LaPd2Pb (P4/mmm, #123) | rSCAN (remark: doubtful: it includes the strain energy of another functional's geometry) | energy relative to the composition-weighted average of LaPb3 and LaPd3 in their Pm-3m forms 140.4 meV per atom